Calculated properties

Within PBE, CaHfO2F2 [R3m] is found to have an atomic volume of 12.5 Å³/atom.
the MnFe2Co2(001) surface [C2/m] (thickness t = 4.5 Å) was studied in PBE, where its magnetic moment per atom equals 2.29 μ_B/atom.
Within r2SCAN, the (0001) surface of EuCd2As2 [P-3m1] (7.1 Å film) is found to have a magnetic moment per atom of 1.40 μ_B/atom.
the AlB2-type ScB2(11-20) surface [P6/mmm] (thickness t = 6.3 Å) was studied in PBEsol (remark: doubtful), where its electronic DOS in a window of about ±0.2 eV centered on the Fermi energy equals 0.604 states/eV per atom.
The (010) surface of YTaO4 [P2/c] (16.1 Å film) was studied in LDA, where its electron affinity equals 3.76 eV.
Within r2SCAN, the CuAl2-type Zr2Ni(101) surface (thickness t = 6.0 Å) is found to have a work function φ of 3.54 eV.
Ga_Te^× (next to 3 In) in ordered In0.75Ga0.25Te0.5Se0.5 [P3m1] (32-atom supercell, referenced to the pure elements) was studied in SevenNet-l3i5+D3(BJ) (machine-learned potential), where its formation energy E_f equals 1.54 eV.
Within LDA, I_Te in ordered GaTe0.25Se0.5S0.25 [P3m1] (1 in every 4 substituted) is found to have a theoretical widest DOS gap near the Fermi level E_F of 0.535 eV and a theoretical energy of the lowest unoccupied state relative to the highest occupied state of 0.000 eV.